DFT results

Q: What does HISS give for an O vacancy in amorphous InGaZnO4 (cooled at 3 K/ps) (168-atom sample no. 7) (remark: a learned potential made the glass; not checked against measurements)?
A: The migration energy for long-range transport measured from the global-minimum site, charge state +2 is 1.73 eV.